Task: estimate the r²SCAN shifted to the HSE06 gap result for BaTe3O7 (space group P21/c).
Answer: energy at which direct absorption first reaches 1 per micrometre 4.45 eV, calculated absorption edge offset above E_g 0.03 eV, energy at which direct absorption first reaches 10 per micrometre 4.80 eV, direct absorption coefficient at 589 nm 0.00 per μm and η_max of an ideal 0.5 μm thick solar cell (direct transitions only) 0.0 %

Q: What does r²SCAN give for W2CoPt8 (space group C2/m)?
A: The magnetic moment is 0.21 μB per atom.

Q: What does r²SCAN+rVV10 give for Cs3MnZr7Cl20 (space group R-3c)?
A: The calculated lowest direct bandgap is 1.39 eV.

Task: estimate the r²SCAN result for K2Sr(SO4)2 (space group R-3m).
Answer: ab-plane hole mass 5.5 m0 and m*_h,∥c 28 m0

Task: estimate the r²SCAN result for LaPaGe2O8 (space group I-4m2).
Answer: energy separation between the two highest valence bands 0.00 eV

Q: What does r²SCAN give for VW (space group Pm-3m)?
A: The plasma frequency is 7.79 eV, the rms Fermi velocity ⟨v_F²⟩^(1/2) is 6.07 ×10⁵ m/s and the product of resistivity and mean free path is 5.76 ×10⁻¹⁶ Ω m².

Task: estimate the r²SCAN with spin–orbit coupling result for CsRbSnI4 (space group I4mm).
Answer: VB spin splitting 2 meV, valence-band spin-splitting strength α_v 0.34 eV Å, conduction-electron spin splitting 2 meV and conduction-band spin-splitting coefficient α 0.33 eV Å

Task: estimate the r²SCAN result for ZrRuSi (space group P-62m).
Answer: Ru NQCC (absolute value) 41.8 MHz and Ru NQR frequency ν_NQR (highest line) 12.4 MHz